| Crystal | System | Method | Remark | Adsorbate–surface F–Al bond length [Å] | z − z(top heavy atom of the adsorbate-free surface) [Å] |
|---|---|---|---|---|---|
| clean amorphous Al2O3 surface | F atom (bonded to Al of the surface) of reacted CF2 (split into CF (on Al and O) and F (on Al)), at a coverage of 0.90/nm² | r2SCAN+rVV10 | one small patch, and a learned potential made the glass; other products may be lower | 1.66 | 1.4 |